Simulation summary

Crystal & Symmetry & Case & Functional & Remark & Result \\
\hline
TaCoCuAl & F-43m & (110) surface, 4.2 Å film & HSE06 hybrid DFT & - & calculated minimum direct band gap 0.512 eV \\
FrZnAs & P63/mmc & neutral As-on-Zn antisite, 24-atom cell & DFT (PBEsol) & doubtful & net μ_spin per cell 0.333 μ_B; maximum spin magnetic moment on a single atom 0.048 μ_B \\